Calculated properties

ScNaO₂ (space group P6₃/mmc) was studied in r2SCAN, where its crystallographic density Dx equals 3.53 g/cm^3 and its E_coh per atom equals 5.79 eV per atom.

Within r2SCAN, HfNa₂S₃ (space group C2/m) is found to have a crystallographic density Dx of 4.28 g/cm^3, a formation energy with respect to competing phases of -182 meV/atom and an E_coh per atom of 4.62 eV per atom.

Sc₂CI₂ (space group R3̄m) was studied in optB86b-vdW, where its crystallographic density Dx equals 5.16 g/cm^3 and its formation energy with respect to competing phases equals 25 meV/atom.

Al₇Cu₁₆Y₆ (space group Fm3̄m) was studied in r2SCAN, where its crystallographic density Dx equals 6.26 g/cm^3, its formation energy with respect to competing phases equals -3 meV/atom, its E_coh per atom equals 4.26 eV per atom and its electronic density of states at the Fermi level N(EF) equals 0.48 per eV per atom.

Ba₂BH₄P (space group R3m) was studied in r2SCAN, where its crystallographic density Dx equals 3.55 g/cm^3, its formation energy with respect to competing phases equals -50 meV/atom and its E_coh per atom equals 3.64 eV per atom.

Pd₂LuCa (space group Fm3̄m) was studied in r2SCAN, where its crystallographic density Dx equals 8.68 g/cm^3, its formation energy with respect to competing phases equals 52 meV/atom, its E_coh per atom equals 4.44 eV per atom and its electronic density of states at the Fermi level N(EF) equals 0.47 per eV per atom.

W₂ZnS₇ (space group C2) was studied in r2SCAN+D4, where its crystallographic density Dx equals 4.35 g/cm^3 and its formation energy with respect to competing phases equals 287 meV/atom.

NbCuF₆ (space group P312) was studied in r2SCAN, where its crystallographic density Dx equals 4.22 g/cm^3, its formation energy with respect to competing phases equals 31 meV/atom and its E_coh per atom equals 4.77 eV per atom.